a-In–Ga–Zn–O with cation ratio In:Ga:Zn = 5:1:6, In atom (bonded to 5 O; 3.65 Å from the defect) at interstitial H (charge -1; as a hydroxyl; nearest metals In at 2.7 Å, Zn at 2.7 Å, Ga at 2.8 Å, Zn at 2.8 Å and Zn at 3.3 Å) | DFT-r2SCAN (remark: not checked against measurements; a learned potential made the glass; it may ionize in a larger cell; metals trap two of the electrons, and in HSE06 such forms are almost never as stable as charge +1; without the cell's charged background, about 0.2 eV higher per unit of positive charge; with the core hole its sign may differ) | initial-state In 1s core-level binding energy shift relative to the In average in the defect-free film: -0.16 eV | change in the atom's initial-state In 1s binding energy on introducing the defect: 0.15 eV
HfZrO$_4$ in #7, nearest-neighbor $\mathrm{F_{O}}$–$\mathrm{W_{Hf}}$ pair, polar orthorhombic polymorph, (001) planes occupied alternately by hafnium and zirconium, net charge 0, electron spin 3/2, at the oxygen position averaging 2.11 Å from 2 Hf and 1 Zr, symmetry close to C1 | PBEsol on HSE06 geometries | integrated spin density summed over all F sites: 0.08 electrons | integrated spin density summed over all Hf sites: 0.05 electrons | integrated spin density summed over all O sites: 0.65 electrons | integrated spin density summed over all W sites: 2.00 electrons | integrated spin density summed over all Zr sites: 0.23 electrons
H/4H-SiC(0001) (1 ML, Si on-top sites), band of the Si-H stretch of SiH bonded to three C (4 modes per cell) at the reacting site after the step Si-H* + Hf(NMe2)4 → Si-Hf(NMe2)3* + HNMe2, in-plane cell area of 1.0 nm² | rev-vdW-DF2 (remark: the product may have lower forms) | harmonic band position averaged over modes with intensities as weights: 2084 cm⁻¹
Cl diffusion toward the bulk at the Cu(100) surface, Cl at 1.7 atoms/nm², initial state the most stable surface site, final state the most stable site 2.15–4.3 Å beneath the surface | rev-vdW-DF2 + harmonic transition-state theory (remark: not checked against measurements; a lower route may have been missed; the saddle leads to a state with a displaced host atom) | log₁₀ rate constant (s⁻¹) at 200 °C: -49.6 | log₁₀ rate constant (s⁻¹) at 300 °C: -38.9 | log₁₀ rate constant (s⁻¹) at 400 °C: -31.5
two-layer slab of CdI$_2$-type PbBr$_2$ stacked parallel as AbC BcA, stacking listed bottom to top, anions in uppercase | HSE06 on r2SCAN+rVV10 geometries (remark: not checked against measurements) | valence band maximum with respect to the top-side vacuum level, at 0.75 of the Γ→K distance: -7.540 eV | wavefunction weight on layer 1 from the bottom at the valence band edge E$_v$: 50 % | wavefunction weight on layer 2 from the bottom at the valence band edge E$_v$: 50 % | CBM at Γ vs. vacuum (top surface): -3.973 eV | layer-projected weight of the conduction band minimum (CBM) on layer 1 from the bottom: 50 % | layer-projected weight of the conduction band minimum (CBM) on layer 2 from the bottom: 50 %
hydroxylated α-cristobalite SiO$_2$(101) (single silanols, 4.9 OH/nm²), band of the rock of CH3 bonded to Al (the lower in wavenumber of 2 such; 2 modes per cell) at the reacting site after the step Hf-O-H* + AlMe3 → Hf-O-AlMe2* + CH4 (earlier: HfCl4 binds at O-H and loses Cl as HCl, then H2O replaces the grafted group's Cl with OH, releasing HCl (three times)), in-plane cell area of 1.6 nm² | DFT-PBEsol (remark: such values missed their lab check in r2SCAN+rVV10; the product may have lower forms) | harmonic band position averaged over modes with intensities as weights: 596 cm⁻¹
CH$_2$OH adsorbed on the (0001) surface of ruthenium precovered with 0.6 p-cymene per nm², 1.59 nm² cell, cymene: p-cymene | r2SCAN+rVV10//rev-vdW-DF2 (remark: the same calculation in rev-vdW-DF2 missed its lab check on clean surfaces) | formation energy (gas-phase references: CH$_4$, H$_2$O, H$_2$): 0.78 eV
Si dangling bond back-bonded to two Si and one O near the Al$_2$O$_3$/Si(001) interface, 0.6 Å into the Si from interface 2, the lower (001) face of Si against Al2O3, total charge 0, reaction: Si• + HCl → Si-Cl + H | RPBE (remark: one path at one site in one model; the released atom ends up bonded, not free; an end point may not be fully relaxed; more than one step, with one saddle converged; not checked against measurements) | apparent activation energy relative to the separated neutral dangling bond and gas-phase HCl: 1.63 eV
F-43m GaSb containing 5.5×10²⁰ cm⁻³ of Se_Sb defects (3.12% of Sb sites), without spin-orbit coupling, r2SCAN+rVV10 cell size and shape kept as before doping, periodically spaced neutral dopants | DFT-r2SCAN (remark: not checked against measurements; the mass is rough, as the band is strongly mixed) | folding-corrected band slope dE/dk at the Fermi surface relative to the undoped band's: 0.88
BiSbTe$_3$ in #10, point defect $\mathrm{Sc_{Sb}}$, ordered alloy, at the chemical-potential limit that minimizes the defect formation energy, μ_Sc = -3.61 eV and μ_Sb = -0.33 eV referenced to the elements | r2SCAN+rVV10 with HSE06 band edges (remark: an unsure finite-size correction; not checked against measurements) | ΔE$_f$(q = +2) with the Fermi energy at the VBM: 1.03 eV | ΔE$_f$(q = 0) with the Fermi energy at the VBM: 0.17 eV | formation energy with the Fermi level at midgap: 0.17 eV
ligand-exchange equilibrium [Fe(H$_2$O)$_6$]³⁺ + C$_6$H$_{12}$NO$_4$⁻ ⇄ [Fe(C$_6$H$_{12}$NO$_4$)(H$_2$O)$_2$]²⁺ + 4 H$_2$O in aqueous medium, ligand, in any protonation state: bicinate | ωB97M-V/SMD//B3LYP-D4 with 12 explicit outer waters (remark: this method missed its lab check; the method's mean absolute error on like measurements is 2.5 log units) | log K for binding at 25 °C: 11.8 | ΔG°_rxn(25 °C): -67.2 kJ mol⁻¹
bixbyite In$_2$O$_3$ in #206, point defect $\mathrm{N_{i}}$, total magnetic moment 1 μB for q = +2 and 2 μB for q = +1 | DD-r2SCAN (remark: one vibration describes it poorly; the host also self-traps holes; from an extrapolated curve; such barriers missed their lab check, and real ones can be far lower) | classical hole capture barrier at charge +1 from the configuration coordinate diagram: 0.10 eV | Marcus activation energy for hole capture by the defect in charge state +1: 0.05 eV
β-Si3N4(0001) with 6.0 NH2 and 6.0 NH per nm², band of the N-H stretch of hydrogen-bonded NH bonded to two Si (one mode per cell) at the reacting site after the step N-HfCl(NH2)2* + NH3 → N-Hf(NH2)3* + HCl (earlier: HfCl4 binds at N-H and loses Cl as HCl, then NH3 replaces the grafted group's Cl with NH2, releasing HCl (twice)), 1.5 nm² cell | r2SCAN+rVV10 (remark: such values missed their lab check in r2SCAN+rVV10; the product may have lower forms; rough for a hydrogen-bonded group) | anharmonic vibrational frequency in the Morse approximation: 3229 cm⁻¹
amorphous In-Ga-Zn oxide (In:Ga:Zn = 2:1:3), O atom (bonded to 2 In and 1 Zn; 3.33 Å from the defect) at interstitial H (charge -1; as a hydroxyl; nearest metals In at 2.5 Å, In at 2.5 Å, Zn at 2.9 Å, In at 2.9 Å and Zn at 3.0 Å) | HSE06 on r2SCAN geometries (remark: such values missed their lab check; a learned potential made the glass; metals trap two of the electrons, and in HSE06 such forms are almost never as stable as charge +1; includes a lasting rearrangement of the glass) | electric quadrupole coupling constant C_Q of the O-17 nucleus: 4.46 MHz
wurtzite ZnO in #186, nearest-neighbor $\mathrm{Ag_{Zn}}$–$\mathrm{N_{O}}$ pair, charge +2, spin 1, about Cs symmetry, nucleus: Zn with 3 O at 1.91 to 1.93 Å and 1 N at 2.05 Å, 2.05 Å from the atom with the most spin | r2SCAN on HSE06 geometries (remark: rough, as it's sensitive to the k-mesh; the isotropic part lacks core polarization) | ⁶⁷Zn Fermi contact parameter a: 4.44 MHz | axial hyperfine parameter b(⁶⁷Zn) (where A∥ = a + 2b): 3.47 MHz
a shorted capacitor of polar (Pca21) Hf0.5Zr0.5O2 (111) between Pt(111) electrodes, 6 cation planes thick, ordered alloy, fcc Pt strained to fit the film, abrupt single-domain model, polarization counted from cubic fluorite, with 1/2 O removed and 1/2 N added for each outermost cation at its top interface, at the top electrode | r2SCAN+rVV10 (remark: this method missed its lab check; an electrode reconstructed; includes any change in the interface's bonding) | switching-induced shift of the electron injection barrier (P away from minus toward the electrode): -0.12 eV | eff. screening length: -0.017 Å
TaCl$_5$ + CH$_3$SH → Ta(CH$_3$S)Cl$_4$ + HCl (gas-phase protonolysis) | transition-state theory with Eckart tunneling on PBE0-D3(BJ)//ωB97X-D3(BJ) (remark: the same calculation in ωB97M-V missed its lab check on rates) | common logarithm of the high-pressure limiting rate coefficient in cm³ molecule⁻¹ s⁻¹ at 100 °C: -15.9 | common logarithm of the high-pressure limiting rate coefficient in cm³ molecule⁻¹ s⁻¹ at 200 °C: -15.5 | common logarithm of the high-pressure limiting rate coefficient in cm³ molecule⁻¹ s⁻¹ at 300 °C: -15.2 | common logarithm of the high-pressure limiting rate coefficient in cm³ molecule⁻¹ s⁻¹ at 400 °C: -15.0
gas-phase silyl group transfer between ScBr$_3$ and Si$_2$Cl$_6$ producing Sc(SiCl$_3$)Br$_2$ and SiBrCl$_3$ | transition-state theory with Eckart tunneling on ωB97M-V//ωB97X-D3(BJ) (remark: not checked against measurements) | log10 per-collision reaction probability (HPL, 100 °C): -16.5 | log10 per-collision reaction probability (HPL, 200 °C): -14.4 | log10 per-collision reaction probability (HPL, 300 °C): -13.0 | log10 per-collision reaction probability (HPL, 400 °C): -11.9
HfO$_2$ (Pbcn, SG 60) with cerium at 6.25% of cation sites, in-plane lattice fixed to the polar phase's (001) plane at +1% biaxial strain, most stable orientation of this phase, one Hf$_{30}$Ce$_2$O$_{64}$ special quasirandom structure | DFT-r2SCAN (remark: not checked against measurements) | computed electronic band gap (counting any defect levels): 2.3 eV
zinc-blende InP in #216, nearest-neighbor $\mathrm{Mg_{In}}$–$\mathrm{P_{In}}$ pair, charge -1, atom: P with 3 In at 2.52 to 2.53 Å, 2.3 Å from the defect | DFT-r2SCAN | ground-state Bader charge of P: -0.75 e | change in P Bader charge relative to the perfect crystal: 0.07 e
the reaction Pt(CH3)2(CO)2* → Pt(CH3)(CO)2* + CH3* on Si-terminated PtSi(011) (axes b < a < c) precovered with 3.8 N(CH3)2 per nm², 1.58 nm² cell | RPBE//rev-vdW-DF2 (remark: the reactant is unbound in this method, so this means little) | reaction barrier measured from the adsorbed reactant: 0.50 eV
amorphous Ga$_2$O$_3$, Ga atom (bonded to 5 O at 1.90 to 2.10 Å), melt-quench model no. 7, without defects | DFT-r2SCAN (remark: such values missed their lab check; a learned potential made the glass) | ⁷¹Ga quadrupolar coupling constant C_Q: 18.9 MHz | EFG tensor asymmetry: 0.70
amorphous Ga-Zn oxide (Ga:Zn = 5:1), Ga atom (bonded to 4 O; 3.77 Å from the defect) at an O vacancy (charge +2; the missing O was bonded to 3 Ga; nearest metals Ga at 1.8 Å, Ga at 2.4 Å, Ga at 2.6 Å, Ga at 2.9 Å and Ga at 3.3 Å) | LAK on r2SCAN geometries (remark: such values missed their lab check; a learned potential made the glass; includes a lasting rearrangement of the glass) | ⁷¹Ga quadrupolar coupling constant C_Q: 19.6 MHz
baddeleyite-type HfO$_2$, nearest-neighbor $\mathrm{La_{Hf}}$–$\mathrm{W_{Hf}}$ pair, spin-1 center in the -1 charge state, symmetry close to C1 | r2SCAN on HSE06 geometries | integrated spin density summed over all Hf sites: 0.09 electrons | integrated spin density summed over all La sites: 0.00 electrons | integrated spin density summed over all O sites: 0.47 electrons | integrated spin density summed over all W sites: 1.44 electrons